With transition-state theory with Eckart tunneling on ωB97M-V//ωB97X-D3(BJ), we obtain for the gas-phase reaction RuClF₄ + HCl → RuCl₂F₃ + HF (remark: this method missed its lab check on rates; overstated, as the saddle lies below the reactants) a log10 of the reaction probability per collision (100 °C, high-pressure limit) of -0.4, a log10 of the reaction probability per collision (200 °C, high-pressure limit) of -1.1, a log10 of the reaction probability per collision (300 °C, high-pressure limit) of -1.6 and a log10 of the reaction probability per collision (400 °C, high-pressure limit) of -1.9.

Calculations on a nearest-neighbor N(O)–Zn(Ga) pair in β-Ga₂O₃ [C2/m] (charge +3, spin 1/2, on the Ga site with 4 O at a mean 1.84 Å and the O site with 3 Ga at a mean 1.91 Å, about Cs symmetry, nucleus: O with 1 Zn at 1.92 Å and 3 Ga at 1.94 to 2.00 Å, 2.6 Å from the atom with the most spin) with DD-PBE0 on HSE06 geometries yield an isotropic ¹⁷O hyperfine coupling a of -2.00 MHz, an axial ¹⁷O hyperfine coupling b (A∥ = a + 2b) of -4.10 MHz, a quadrupole coupling eQVzz/h of ¹⁷O of -1.57 MHz and a net spin on the atom (in its Voronoi cell) of 0.022 electrons.

With LDA, we obtain for TiO₂:Mg,Sb (rutile, 4 Mg_Ti + 8 Sb_Ti in 12 f.u.) (lowest arrangement found, stress-free, space group P42/mnm, the ideal rutile cell's axes a ≤ b) (remark: the same calculation in PBEsol on the r2SCAN+rVV10 structure missed its lab check) an optical permittivity along a of 4.06, an optical permittivity along b of 4.06 and an optical permittivity along c of 4.38.

Calculations on gaseous WCl5(PMe3) (name: pentachloro(trimethylphosphine)tungsten) with binary-encounter-Bethe (BEB) theory on G0W0 levels//ωB97X-D3(BJ) (remark: not checked against measurements) yield a total electron-impact ionization cross section at 10 eV of 0.183 Å², a total electron-impact ionization cross section at 12 eV of 1.50 Å², a total electron-impact ionization cross section at 15 eV of 6.00 Å², a total electron-impact ionization cross section at 20 eV of 14.9 Å², a total electron-impact ionization cross section at 30 eV of 26.5 Å² and a total electron-impact ionization cross section at 50 eV of 35.1 Å².